Computed values

- orthorhombic Sb2S3, zinc on the antimony site (Zn_Sb), at the 4c position, 6 × S at ⟨d⟩ = 2.84 Å: HSE06 (remark: not checked against measurements) highest stable charge 1 e, lowest stable charge -1 e
- MgZn3Se4 (P-43m), indium on the magnesium site (In_Mg), atomically ordered alloy: r2SCAN with HSE06 band edges (remark: a further charge may be stable; this method missed its lab check) highest stable charge 1 e, lowest stable charge 0.00 e
- Ga7AlAs8 (F-43m), interstitial carbon (C_i), atomically ordered alloy: HSE06 (remark: a lower state may be missing; this method missed its lab check) highest stable charge 1 e, lowest stable charge -1 e
- ZrSiO4 (I41/amd), Ir on Si's site: HSE06 highest stable charge 3 e, lowest stable charge -5 e
- luzonite Ga3AlAs4, lithium on the gallium site (Li_Ga), atomically ordered alloy: HSE06 highest stable charge 0.00 e, lowest stable charge -2 e
- InAl3P4 (P-43m), interstitial C, an ordered alloy: r2SCAN with HSE06 band edges (remark: a lower state may be missing; a charge may not be stable) highest stable charge 2 e
- cubic CaF2, lead on the calcium site (Pb_Ca): DD-RSH-CAM (remark: a further charge may be stable) highest stable charge 2 e, lowest stable charge -4 e
- YAG (Y3Al5O12) (Ia-3d), K on Y's site: HSE06 (remark: a further charge may be stable) highest stable charge 1 e, lowest stable charge -2 e
- zincblende GaSb (F-43m), interstitial iron (Fe_i): HSE06 (remark: a lower state may be missing; a further charge may be stable; this method missed its lab check) highest stable charge 1 e, lowest stable charge 0.00 e
- Al4Sb3As (P-43m), manganese on the aluminum site (Mn_Al), atomically ordered alloy: r2SCAN+rVV10 with HSE06 band edges (remark: this method missed its lab check) highest stable charge 0.00 e, lowest stable charge -1 e
- InAl3As4 (P-43m), interstitial hydrogen (H_i), atomically ordered alloy: r2SCAN with HSE06 band edges (remark: a lower state may be missing) highest stable charge 1 e, lowest stable charge -1 e
- MgAl2O4 spinel (Fd-3m), Ta on Al's site: DD-RSH-CAM highest stable charge 2 e, lowest stable charge -1 e
- GeAsSe (Pnna), bismuth on the selenium site (Bi_Se): r2SCAN+rVV10 with HSE06 band edges (remark: this method missed its lab check) highest stable charge 1 e, lowest stable charge -1 e
- ZnInGaO4 (R3m), strontium on the gallium site (Sr_Ga): HSE06 (remark: the carriers may be the host's own; a charge may not be stable; not checked against measurements) highest stable charge 1 e
- orthorhombic SrBi2Ta2O9 (Cmc2_1), barium on the tantalum site (Ba_Ta): HSE06 highest stable charge 1 e, lowest stable charge -3 e
- Ga3AlP4 (P-43m), Ge on Ga's site, an ordered alloy: HSE06 (remark: this method missed its lab check) highest stable charge 1 e, lowest stable charge 0.00 e
- Ge4SeS3 (P-1), Bi on S's site, an ordered alloy, on the 2i site with 3 Ge neighbours at a mean 2.43 Å: r2SCAN+rVV10 with HSE06 band edges (remark: this method missed its lab check) highest stable charge 1 e, lowest stable charge -1 e
- Zn4SeS3 (P-43m), iodine on the sulfur site (I_S), atomically ordered alloy: DD-RSH-CAM (remark: this method missed its lab check) highest stable charge 1 e, lowest stable charge 0.00 e
- tetragonal PbTiO3 (P4mm), gold on the lead site (Au_Pb): DD-RSH-CAM (remark: this method missed its lab check) highest stable charge 1 e, lowest stable charge -1 e
- InAlP2 (P-4m2), vanadium on the aluminum site: r2SCAN with HSE06 band edges (remark: this method missed its lab check) highest stable charge 1 e, lowest stable charge -1 e
- B4C (Cm), selenium on the carbon site (Se_C), Wyckoff 2a site, 6-fold coordinated by B, mean neighbour distance 1.74 Å: HSE06 (remark: a further charge may be stable) highest stable charge 2 e, lowest stable charge -2 e
- PbZrO3 (Pbam), interstitial gold (Au_i): r2SCAN with HSE06 band edges (remark: a lower state may be missing; a further charge may be stable; the carriers may be the host's own) highest stable charge 3 e, lowest stable charge -1 e
- C-type Dy2O3, bromine on the oxygen site (Br_O): HSE06 (remark: a lower state may be missing; a further charge may be stable; this method missed its lab check) highest stable charge 1 e
- α-GeSe, Ge-site Er: DD-RSH-CAM (remark: a further charge may be stable; this method missed its lab check) highest stable charge 1 e, lowest stable charge 0.00 e
- HfZrO4 (Cmmm), rhenium on the hafnium site (Re_Hf): HSE06 highest stable charge 3 e
- Bi3SbTe6 (R-3m), nitrogen on the tellurium site (N_Te), ordered alloy, Wyckoff position 6c coordinated by 3 Bi atoms at 3.07 Å on average: HSE06 (remark: a lower state may be missing; this method missed its lab check) highest stable charge 0.00 e, lowest stable charge -1 e
- orthorhombic Sb2Se3 (Pnma), calcium on the antimony site (Ca_Sb), at the 4c position, 6 × Se at ⟨d⟩ = 2.95 Å: DD-RSH-CAM (remark: this method missed its lab check) highest stable charge 1 e, lowest stable charge -1 e
- MgZnO2 (Pmc2_1), manganese on the magnesium site (Mn_Mg), atomically ordered alloy: DD-RSH-CAM (remark: a charge may not be stable; this method missed its lab check) highest stable charge 3 e
- alpha-Bi2Se3, interstitial platinum (Pt_i): r2SCAN+rVV10 with HSE06 band edges (remark: a lower state may be missing; a further charge may be stable; a charge may not be stable; this method missed its lab check) highest stable charge 4 e
- 3C-GaP, bismuth on the phosphorus site (Bi_P): DD-RSH-CAM highest stable charge 1 e, lowest stable charge 0.00 e
- alpha-quartz GeO2 (P3121), Nb on Ge's site: HSE06 (remark: a further charge may be stable; this method missed its lab check) highest stable charge 1 e, lowest stable charge -1 e
- GaAlSb2 (P-4m2), sodium on the gallium site (Na_Ga), atomically ordered alloy: DD-RSH-CAM (remark: a further charge may be stable) highest stable charge 0.00 e, lowest stable charge -2 e